Computed values

[GGA-PBEsol] RuAl (Pm-3m), step along [1-10] on the (110) surface, unreconstructed, one layer high, from the vicinal (5 5 -1) surface with terraces 14.9 Å wide, second lowest-energy edge termination in PBEsol at midway chemical potentials, whose least coordinated atom is Ru with 7 neighbours, with 0.5 fewer Al atoms per period than the crystal and its terraces would have (remark: the same calculation in r2SCAN+rVV10 missed its lab check): E_step per period (μ halfway between the pure-element limits) = 1620 meV, step energy per unit length at chemical potentials midway between the pure-element limits = 384.8 meV/Å, step formation energy per period in the Ru-rich limit (μ_Ru of pure Ru) = 1313 meV, step formation energy per period in the Al-rich limit (μ_Al of pure Al) = 1927 meV